First-principles data

In4P3As [P3m1], +2.4% uniaxial strain along [0001]
functional: GFN1-xTB (tight binding)
strain energy E_s: 4.448 meV atom⁻¹
applied uniaxial stress (σ > 0 for tension): 2.228 GPa

cubic perovskite CsHgF3 [Pm-3m], -2.4% biaxial strain in the (111) plane
functional: PBEsol
electron effective mass: 0.31 mₑ

niobium gallium carbide MAX phase [P6_3/mmc, hexagonal], (0001)-plane biaxial strain: +0.75%
functional: HISS
average DOS within approximately ±0.2 eV of the Fermi level: 0.336 states/eV per atom
strain energy E_s: 1.714 meV atom⁻¹
mean in-plane stress (negative in compression): 2.114 GPa

VFeSb [F-43m], -0.8% biaxial strain in the (001) plane
functional: PBEsol
volume per atom: 15.5 Å³/atom

magnesium zinc cadmium telluride MgZnCd2Te4 [Pm, monoclinic]
functional: HSE06
hole effective mass m_h* harmonically averaged over directions: 0.327 mₑ
highest phonon frequency at q = 0 for the cell used in the calculation: 257.4 1/cm
enthalpy of mixing ΔH_mix from the Pmc21 end members MgCdTe2 and ZnCdTe2: 4.088 meV atom⁻¹

Al2BAs3 [P3m1, trigonal], ε_[0001] = -1%, uniaxial
functional: PBEsol
strain energy E_s: 1.091 meV atom⁻¹
applied uniaxial stress (σ > 0 for tension): -1.731 GPa

chlorotrifluoromethane (CClF3) [Cmc2_1, orthorhombic]
functional: HSE06+D3
theoretical lowest direct band-gap energy E_dir: 8.694 eV

zirconium indium selenide ZrInSe [P4/nmm, tetragonal]
functional: SCAN+rVV10
theoretical bandgap energy: 0.00 eV

YRu2SiP [I4mm, tetragonal], keeping the YFe2SiP lattice
functional: HSE06
frequency of the lowest Γ-point optical mode (negative values denote imaginary frequencies): 188.7 1/cm

B3N2P [Imm2, orthorhombic], (100)-plane biaxial strain: +1.2%
functional: AM05
strain energy E_s: 4.813 meV atom⁻¹
mean in-plane stress (negative in compression): 8.557 GPa

LiZrPtTl [F-43m]
functional: HSE06
theoretical lowest direct band-gap energy E_dir: 2.102 eV

calcium molybdenum nitride CaMoN2 [P6_3/mmc, hexagonal]
functional: PBEsol
ΔE_f: -1.12 eV per atom

Au4InPd7 [P-43m]
functional: SevenNet-0 (machine-learned potential)
remark: doubtful: the cell and its end members may not have kept one structure
enthalpy of mixing ΔH_mix from the Fm-3m end members AuIn2 and AuPd2: -49.98 meV atom⁻¹

Tl3In2Cl2Br3 [Cm, monoclinic]
functional: PBEsol
Debye temperature from elastic constants: 112.6 K

Al6SbAsTe4 [C2/m, monoclinic]
functional: r2SCAN
volume per atom: 23.5 Å³/atom

SrPb3Se4 [Cmmm]
functional: PBEsol
remark: doubtful
static k value: 79.6

intermetallic CoPt2Ni [P2/m, monoclinic], (001)-plane biaxial strain: +2.4%
functional: r2SCAN
magnetic moment per atom: 0.84 μB per atom

P2S [P21/m]
functional: r²SCAN+D3(BJ)
average distance from the S site to its 2 nearest neighbors: 2.165 Å

Ti2SSeTe2 [P3m1, trigonal]
functional: HSE06
average DOS within approximately ±0.2 eV of the Fermi level: 0.320 states/eV per atom

scandium aluminum nitride ScAlN2 [Pmmn, orthorhombic], ε_[100] = +3%, uniaxial
functional: r2SCAN
strain energy E_s: 12.44 meV atom⁻¹
applied uniaxial stress (σ > 0 for tension): 13.29 GPa

scandium aluminum nitride Sc6AlN7 [Immm, orthorhombic]
functional: r2SCAN
ΔE_f: -2.03 eV per atom

intermetallic NbRh4Al5 [P4/mmm, tetragonal]
functional: r2SCAN
ΔE_f: -1.01 eV per atom

intermetallic RuRh3 [P-6m2, hexagonal]
functional: SevenNet-0 (machine-learned potential)
frequency of the lowest Γ-point optical mode (negative values denote imaginary frequencies): 65.64 1/cm

Mg4Mn4Si3Ge [I4mm, tetragonal]
functional: PET-OMat-S (machine-learned potential)
remark: not the ground state
volume per atom: 15.7 Å³/atom